Calculated properties

When the Ga-As bond-breaking step in wet etching of GaAs (modeled by the Ga(OH)2(H2O)-AsH2 cluster) by liquid water (3 further explicit waters, in pure water, hydrolysis) is calculated with r2SCAN-D4/SMD//B3LYP-D4 (remark: this method missed its lab check; the change with temperature is unreliable; the metal has fewer neighbors than in many solids, so may react far more easily than its film; the metal may hold too few waters; ωB97M-V's barriers on metals are below measured ones), the log10 of the Eyring rate constant per bond (s⁻¹) in pure water at 80 °C is 3.4 and the log10 of the Eyring rate constant per bond (s⁻¹) in pure water at 160 °C is 3.6. We ran r2SCAN-D4/SMD//B3LYP-D4 on the aqueous cleavage of the Ge-O bond of GeH(GeH3)2-OH (a cluster model of germanium) by F⁻ (3 further explicit waters, etchant at 1 mol/L, associative path) (remark: this method missed its lab check; the change with temperature is unreliable) and found that its log₁₀(k_TST/s⁻¹) per bond (80 °C, [etchant] = 1 M) is -0.1. When the aqueous cleavage of the Si-O bond of Si(CH2Cl)(CH3)2-OSiH3 (a cluster model of a silylated oxide or low-k film) by HF (3 further explicit waters, etchant at 1 mol/L, associative path) is calculated with PBE0-D3(BJ)/SMD//B3LYP-D4 (remark: this method missed its lab check; the change with temperature is unreliable), the log₁₀(k_TST/s⁻¹) per bond (80 °C, [etchant] = 1 M) is -4.3. When the aqueous cleavage of the Si-O bond of Si(CH2CH2CF3)(OH)2-OSiH3 (a cluster model of a low-k film or a silane's monolayer) by acid hydrolysis with H3O⁺ (3 further explicit waters, etchant at 1 mol/L, associative path) is calculated with r2SCAN-D4/SMD//B3LYP-D4 (remark: this method missed its lab check; the change with temperature is unreliable; probably too high, as the hydronium must stay beside the bond), the log₁₀(k_TST/s⁻¹) per bond (80 °C, [etchant] = 1 M) is -2.6 and the log₁₀(k_TST/s⁻¹) per bond (160 °C, [etchant] = 1 M) is -1.9. When the aqueous cleavage of the Si-Si bond of SiF-Si across the dimer of a nine-atom cage cut from Si(100) and capped with H (a cluster model of silicon) by water (3 further explicit waters, in pure water, associative path) is calculated with r2SCAN-D4/SMD//B3LYP-D4 (remark: this method missed its lab check; the change with temperature is unreliable), the log10 of the Eyring rate constant per bond (s⁻¹) in pure water at 80 °C is 1.8 and the log10 of the Eyring rate constant per bond (s⁻¹) in pure water at 160 °C is 2.2. We ran ωB97M-V/C-PCM//B3LYP-D4 on the Si-N bond-breaking reaction in wet etching of silicon nitride by aqueous H3PO4 plus H3O⁺ (cluster model Si(NH2)F2-N(SiH3)2) (3 further explicit waters, etchant at 1 mol/L, its parts already together, associative path) (remark: this method missed its lab check; the change with temperature is unreliable; probably overstates the barrier, as another protonated group would leave first; ωB97M-V's Si-N barriers are far below those from measured etch rates) and found that its log₁₀(k_TST/s⁻¹) per bond (80 °C, [preassociated etchant] = 1 M) is 7.8 and its log₁₀(k_TST/s⁻¹) per bond (160 °C, [preassociated etchant] = 1 M) is 8.0. When HF-mediated Zr–O bond scission in the ZrO2 model cluster Zr(OH)3-OZr(OH)3 in water (no further explicit waters, etchant at 1 mol/L, a path on which the metal first binds the new group) is calculated with ωB97M-V/C-PCM//B3LYP-D4 (remark: this method missed its lab check; the change with temperature is unreliable; the metal has fewer neighbors than in many solids, so may react far more easily than its film; the metal may hold too few waters; ωB97M-V's barriers on metals are below measured ones; forms with a further bridge, which can be much lower, were left out), the log₁₀(k_TST/s⁻¹) per bond (80 °C, [etchant] = 1 M) is 1.2. We ran ωB97M-V/C-PCM//B3LYP-D4 on the aqueous cleavage of the Si-N bond of SiCl(OH)2-NHSiH3 (a cluster model of nitride with leftover Cl) by OH⁻ with N(CH3)4⁺ (3 further explicit waters, etchant at 1 mol/L, its parts already together, associative path) (remark: this method missed its lab check; the change with temperature is unreliable; ωB97M-V's Si-N barriers are far below those from measured etch rates) and found that its log₁₀(k_TST/s⁻¹) per bond (80 °C, [preassociated etchant] = 1 M) is 1.6. When hydrolytic Si–Si scission of Si(OH)3-Si(GeH3)3, a cluster model for SiGe, in water (3 further explicit waters, in pure water, direct path with no adduct) is calculated with r2SCAN-D4/SMD//B3LYP-D4 (remark: this method missed its lab check; the change with temperature is unreliable), the log10 of the Eyring rate constant per bond (s⁻¹) in pure water at 80 °C is 0.6 and the log10 of the Eyring rate constant per bond (s⁻¹) in pure water at 160 °C is 1.2. We ran DLPNO-CCSD(T)/CBS//B3LYP-D4 plus ωB97M-V/SMD solvation on the oxidative attack of H2O2 on the Ge–Si bond of the Ge(SiH3)(OH)2–SiH3 cluster model of SiGe in water (no further explicit waters, etchant at 1 mol/L, multistep oxidation) (remark: this method missed its lab check; the change with temperature is unreliable; ωB97M-V's barriers for Ge and SiGe are far above those from measured etch rates) and found that its log₁₀(k_TST/s⁻¹) per bond (80 °C, [etchant] = 1 M) is -6.3. When the oxidative attack of Cl2 on the Ga–As bond of the Ga(OH)2(H2O)–AsH2 cluster model of GaAs in water (3 further explicit waters, etchant at 1 mol/L, multistep oxidation) is calculated with r2SCAN-D4/SMD//B3LYP-D4 (remark: this method missed its lab check; the change with temperature is unreliable; rough, as its top isn't a saddle; the metal has fewer neighbors than in many solids, so may react far more easily than its film; the metal may hold too few waters; ωB97M-V's barriers on metals are below measured ones), the log₁₀(k_TST/s⁻¹) per bond (80 °C, [etchant] = 1 M) is 9.1. When the aqueous oxidation of the Si-Si bond of SiHF2-SiH3 (a silicon cluster model) by H2O2 with F⁻ (3 further explicit waters, etchant at 1 mol/L, its parts already together, multistep oxidation) is calculated with DLPNO-CCSD(T)/CBS//B3LYP-D4 plus ωB97M-V/SMD solvation (remark: this method missed its lab check; the change with temperature is unreliable), the log₁₀(k_TST/s⁻¹) per bond (80 °C, [preassociated etchant] = 1 M) is 3.1. When the Si-N bond-breaking reaction in wet etching of silicon nitride by aqueous H3PO4 plus H3O⁺ (cluster model Si(NH2)2(OH)-N(SiH3)2) (3 further explicit waters, etchant at 1 mol/L, its parts already together, associative path) is calculated with LC-ωPBE-D3(BJ)/SMD//B3LYP-D4 (remark: this method missed its lab check; the change with temperature is unreliable; probably overstates the barrier, as another protonated group would leave first; ωB97M-V's Si-N barriers are far below those from measured etch rates), the log₁₀(k_TST/s⁻¹) per bond (80 °C, [preassociated etchant] = 1 M) is 8.2 and the log₁₀(k_TST/s⁻¹) per bond (160 °C, [preassociated etchant] = 1 M) is 9.0. When the aqueous cleavage of the Si-H bond of Si(CH3)3-H (a cluster model of hydrogen-rich SiC or SiCO) by HF (3 further explicit waters, etchant at 1 mol/L, direct path with no adduct) is calculated with PBE0-D3(BJ)/SMD//B3LYP-D4 (remark: this method missed its lab check; the change with temperature is unreliable), the log₁₀(k_TST/s⁻¹) per bond (80 °C, [etchant] = 1 M) is -7.6. When the aqueous oxidation of the Si-Sb bond of Si(OH)3-SbH2 (a cluster model of antimony-doped silicon) by peracetic acid (3 further explicit waters, etchant at 1 mol/L, one-step oxidation) is calculated with ωB97M-V/C-PCM//B3LYP-D4 (remark: this method missed its lab check; the change with temperature is unreliable), the log₁₀(k_TST/s⁻¹) per bond (80 °C, [etchant] = 1 M) is -0.5. We ran r2SCAN-D4/SMD//B3LYP-D4 on aqueous HO2⁻ etching of the Ti-N bond in TiF3-NHTi(OH)3, the O-O bond of the etchant unbroken (cluster model of oxidised TiN_x surfaces) (3 further explicit waters, etchant at 1 mol/L, a path on which the metal first binds the new group) (remark: this method missed its lab check; the change with temperature is unreliable; the metal has fewer neighbors than in many solids, so may react far more easily than its film; the metal may hold too few waters; ωB97M-V's barriers on metals are below measured ones; forms with a further bridge, which can be much lower, were left out) and found that its log₁₀(k_TST/s⁻¹) per bond (80 °C, [etchant] = 1 M) is 8.5. We ran PBE0-D3(BJ)/SMD//B3LYP-D4 on H3PO4-mediated Si–O bond scission in the SiO2 model cluster Si(OH)3-OSi(OH)3 in water (no further explicit waters, etchant at 1 mol/L, associative path) (remark: this method missed its lab check; the change with temperature is unreliable) and found that its log₁₀(k_TST/s⁻¹) per bond (80 °C, [etchant] = 1 M) is 0.3 and its log₁₀(k_TST/s⁻¹) per bond (160 °C, [etchant] = 1 M) is 0.9. We ran LC-ωPBE-D3(BJ)/SMD//B3LYP-D4 on the aqueous oxidation of the Si-Si bond of SiH(OH)-SiH2 in the ring SiH(OH)(SiH2)5 (a cluster model of amorphous silicon) by H2O2 (3 further explicit waters, etchant at 1 mol/L, multistep oxidation) (remark: this method missed its lab check; the change with temperature is unreliable) and found that its log₁₀(k_TST/s⁻¹) per bond (80 °C, [etchant] = 1 M) is -4.5. We ran ωB97M-V/C-PCM//B3LYP-D4 on aqueous-phase scission of the tantalum–oxygen bond in TaO(OH)2-OTaO(OH)2 (a molecular model for Ta2O5) by the HF2⁻ ion (2 further explicit waters, etchant at 1 mol/L, a path on which the metal first binds the new group) (remark: this method missed its lab check; the change with temperature is unreliable; the metal has fewer neighbors than in many solids, so may react far more easily than its film; the metal may hold too few waters; ωB97M-V's barriers on metals are below measured ones; forms with a further bridge, which can be much lower, were left out) and found that its log₁₀(k_TST/s⁻¹) per bond (80 °C, [etchant] = 1 M) is -0.4. We ran r2SCAN-D4/SMD//B3LYP-D4 on the reaction in water in which H2O2, acting with NH3, oxidizes the Si–Ge bond of Si(OH)3-GeH3 (a molecular model of SiGe) (3 further explicit waters, etchant at 1 mol/L, its parts already together, multistep oxidation) (remark: this method missed its lab check; the change with temperature is unreliable; ωB97M-V's barriers for Ge and SiGe are far above those from measured etch rates) and found that its log₁₀(k_TST/s⁻¹) per bond (80 °C, [preassociated etchant] = 1 M) is 4.8. When the aqueous-phase silicon–carbon bond oxidation of Si(OSiH3)2(OH)-CH3 (a model cluster for a low-dielectric-constant organosilicate) with H2SO5 as the oxidant (3 further explicit waters, etchant at 1 mol/L, its parts already together, multistep oxidation) is calculated with ωB97M-V/C-PCM//B3LYP-D4 (remark: this method missed its lab check; the change with temperature is unreliable; B3LYP-D4 and ωB97M-V disagree, so the saddle may be misplaced; probably too high, as this functional overestimates saddles with a long O-O bond), the log₁₀(k_TST/s⁻¹) per bond (80 °C, [preassociated etchant] = 1 M) is -14.7 and the log₁₀(k_TST/s⁻¹) per bond (130 °C, [preassociated etchant] = 1 M) is -12.7. We ran LC-ωPBE-D3(BJ)/SMD//B3LYP-D4 on SiGe etching by aqueous HF2⁻ plus NH4⁺ (cluster GeH(SiH3)(OH)-SiH3, Ge-Si bond broken) (3 further explicit waters, etchant at 1 mol/L, its parts already together, direct path with no adduct) (remark: this method missed its lab check; the change with temperature is unreliable; ωB97M-V's barriers for Ge and SiGe are far above those from measured etch rates) and found that its log₁₀(k_TST/s⁻¹) per bond (80 °C, [preassociated etchant] = 1 M) is -10.8. When the aqueous cleavage of the Ge-Ge bond of Ge(GeH3)3-GeH3 (a cluster model of germanium) by OH⁻ with N(CH3)4⁺ (3 further explicit waters, etchant at 1 mol/L, its parts already together, direct path with no adduct) is calculated with r2SCAN-D4/SMD//B3LYP-D4 (remark: this method missed its lab check; the change with temperature is unreliable; ωB97M-V's barriers for Ge and SiGe are far above those from measured etch rates), the log₁₀(k_TST/s⁻¹) per bond (80 °C, [preassociated etchant] = 1 M) is -4.2. We ran ωB97M-V/C-PCM//B3LYP-D4 on acidic In–As hydrolysis (cluster: In(OH)2(H2O)-AsH2, model for: InAs, etchant: aq. H3O⁺) (2 further explicit waters, etchant at 1 mol/L, hydrolysis) (remark: this method missed its lab check; the change with temperature is unreliable; the metal has fewer neighbors than in many solids, so may react far more easily than its film; the metal may hold too few waters; ωB97M-V's barriers on metals are below measured ones) and found that its log₁₀(k_TST/s⁻¹) per bond (80 °C, [etchant] = 1 M) is -5.7 and its log₁₀(k_TST/s⁻¹) per bond (160 °C, [etchant] = 1 M) is -2.4. When peracetic acid oxidation of the Si–C bond of the low-k organosilicate model cluster Si(OSiH3)(OH)2–CH3 in water (3 further explicit waters, etchant at 1 mol/L, multistep oxidation) is calculated with r2SCAN-D4/SMD//B3LYP-D4 (remark: this method missed its lab check; the change with temperature is unreliable; B3LYP-D4 and ωB97M-V disagree, so the saddle may be misplaced), the log₁₀(k_TST/s⁻¹) per bond (80 °C, [etchant] = 1 M) is -2.9. When HF-mediated Hf–O bond scission in the HfO2 model cluster Hf(OH)3-OHf(OH)3 in water (1 further explicit water, etchant at 1 mol/L, a path on which the metal first binds the new group) is calculated with PBE0-D3(BJ)/SMD//B3LYP-D4 (remark: this method missed its lab check; the change with temperature is unreliable; the metal has fewer neighbors than in many solids, so may react far more easily than its film; the metal may hold too few waters; ωB97M-V's barriers on metals are below measured ones; forms with a further bridge, which can be much lower, were left out), the log₁₀(k_TST/s⁻¹) per bond (80 °C, [etchant] = 1 M) is 3.6. We ran r2SCAN-D4/SMD//B3LYP-D4 on the aqueous oxidation of the Si-H bond of Si(OSiH3)2(SiH3)-H (a cluster model of silicon's native oxide) by H2O2 with HF (3 further explicit waters, etchant at 1 mol/L, its parts already together, multistep oxidation) (remark: this method missed its lab check; the change with temperature is unreliable) and found that its log₁₀(k_TST/s⁻¹) per bond (80 °C, [preassociated etchant] = 1 M) is -0.2. When the aqueous cleavage of the Si-C bond of Si(OH)2-CH2 in the ring Si(OH)2CH2(SiH2CH2) (a cluster model of SiC or SiCO) by acid hydrolysis with H3O⁺ (3 further explicit waters, etchant at 1 mol/L, direct path with no adduct) is calculated with LC-ωPBE-D3(BJ)/SMD//B3LYP-D4 (remark: this method missed its lab check; the change with temperature is unreliable; probably too high, as the hydronium must stay beside the bond), the log₁₀(k_TST/s⁻¹) per bond (80 °C, [etchant] = 1 M) is -6.1 and the log₁₀(k_TST/s⁻¹) per bond (160 °C, [etchant] = 1 M) is -4.4. We ran r2SCAN-D4/SMD//B3LYP-D4 on breaking of the Si-Si bond in SiH2(NH2)-SiH3 by OH⁻ in water (silicon-rich nitride modelled as a cluster) (3 further explicit waters, etchant at 1 mol/L, associative path) (remark: this method missed its lab check; the change with temperature is unreliable) and found that its log₁₀(k_TST/s⁻¹) per bond (80 °C, [etchant] = 1 M) is 6.5. We ran DLPNO-CCSD(T)/CBS//B3LYP-D4 plus ωB97M-V/SMD solvation on the aqueous cleavage of the Si-Si bond of SiH2(NH2)-SiH3 (a cluster model of silicon-rich nitride) by HF2⁻ (3 further explicit waters, etchant at 1 mol/L, associative path) (remark: this method missed its lab check; the change with temperature is unreliable) and found that its log₁₀(k_TST/s⁻¹) per bond (80 °C, [etchant] = 1 M) is 4.4. When the aqueous cleavage of the Si-O bond of SiF3-OSiH3 (a cluster model of SiO2) by F⁻ (1 further explicit water, etchant at 1 mol/L, associative path) is calculated with DLPNO-CCSD(T)/CBS//B3LYP-D4 plus ωB97M-V/SMD solvation (remark: this method missed its lab check; the change with temperature is unreliable; with so few waters the barrier may be far off), the log₁₀(k_TST/s⁻¹) per bond (80 °C, [etchant] = 1 M) is 0.1. We ran LC-ωPBE-D3(BJ)/SMD//B3LYP-D4 on HF-mediated Mo–O bond scission in the MoO3 model cluster MoO2(OH)-OMoO2OH in water (6 further explicit waters, etchant at 1 mol/L, a path on which the metal first binds the new group) (remark: this method missed its lab check; the change with temperature is unreliable; the metal has fewer neighbors than in many solids, so may react far more easily than its film; the metal may hold too few waters; ωB97M-V's barriers on metals are below measured ones; forms with a further bridge, which can be much lower, were left out) and found that its log₁₀(k_TST/s⁻¹) per bond (80 °C, [etchant] = 1 M) is 5.5.